compound, space group, case, functional, result
Ni2Rh, I4/mmm, -, "r2SCAN with spin-orbit coupling, self-consistent", K (self-consistent r2SCAN+SOC) 2.57 MJ/m³; E_MCA per magnetic atom (self-consistent r2SCAN+SOC) 0.190 meV
ilmenite sodium bismuthate, R-3, (0001) facet, DFT (r2SCAN), surface energy σ 0.33 J/m^2